Calculated properties

formula	case	method	remark	result
reaction Ni(tmeda)Cl* + Al(CH3)3Cl* → Ni(tmeda)(CH3)Cl* + Al(CH3)2Cl* on Al-terminated Ni2Al3(10-11)	tmeda: tetramethylethylenediamine	harmonic transition-state theory on rev-vdW-DF2	this method missed its lab check on barriers; a bond is so stretched that an adsorbate may be little more than its pieces	lg(k_rev/s⁻¹) at 300 °C, site-normalised, unit coverages 3.4
reaction HCOOH* → HCO* + OH* on Ru(0001) precovered with 1.9 (MeCp) per nm²	1.59 nm² of surface per periodic cell	harmonic transition-state theory on optB88-vdW//rev-vdW-DF2	the same calculation in rev-vdW-DF2 missed its lab check on clean surfaces' barriers; an adsorbed state may be short-lived	lg(k_rev/s⁻¹) at 300 °C, site-normalised, unit coverages 3.9
surface reaction Mo(NH3)(PF3)(ads) → Mo(NH2)(PF3)(ads) + H(ads) on the Mo/N-terminated (001) plane of β-Mo2N	-	harmonic transition-state theory on rev-vdW-DF2	this method missed its lab check on barriers	lg(k_rev/s⁻¹) at 300 °C, site-normalised, unit coverages -3.5
reaction Zr(CH3)Cp2Cl* + H* → ZrCp2Cl* + CH4* on Al-terminated D023-ZrAl3(110)	-	harmonic transition-state theory on optB88-vdW//rev-vdW-DF2	the same calculation in rev-vdW-DF2 missed its lab check on barriers	lg(k_rev/s⁻¹) at 300 °C, site-normalised, unit coverages -2.3
the reaction N(CH3)2* → CH3NCH2* + H* on Si-terminated NbSi2(10-12) precovered with 5.9 N per nm²	1.53 nm² cell	harmonic transition-state theory on optB88-vdW//rev-vdW-DF2	the same calculation in rev-vdW-DF2 missed its lab check on clean surfaces' barriers; the surface itself rearranges; the layer rearranges into a lower form than its reference; the layer has a lower arrangement that the search missed; the barrier may be too low, as DFT didn't follow the whole path	lg(k_rev/s⁻¹) at 300 °C, site-normalised, unit coverages 3.5
reaction Sc(Me-amd)Cp2* + H* → Sc(Me-amd)(Cp)* + CpH* on Sc/Si-terminated ScSi(010) (axes c < a < b)	Me-amd: N,N'-dimethylacetamidinate	harmonic transition-state theory on r2SCAN+rVV10//rev-vdW-DF2	the same calculation in rev-vdW-DF2 missed its lab check on barriers; the path may rise further; only an estimate, as no saddle converged	lg(k_rev/s⁻¹) at 300 °C, site-normalised, unit coverages -4.4
reaction Si2H6* → 2 SiH3* on Ni/Si-terminated NiSi(111) precovered with 1.9 (Cp) per nm²	1.54 nm² of surface per periodic cell	harmonic transition-state theory on RPBE//rev-vdW-DF2	only an estimate, as no saddle converged	lg(k_rev/s⁻¹) at 300 °C, site-normalised, unit coverages -7.3; log10 of the reactive uptake coefficient at 300 °C, excluding site blocking by the layer -12.5
the reaction SiH3CH3* → CH3* + SiH3* on Si-terminated IrSi(011) (axes b < a < c) precovered with 2.5 CH2CHCH2 per nm²	1.57 nm² cell	harmonic transition-state theory on rev-vdW-DF2	this method missed its lab check on clean surfaces' barriers; the layer rearranges into a higher form than its reference, and a lower one may exist	lg(k_rev/s⁻¹) at 300 °C, site-normalised, unit coverages -15.5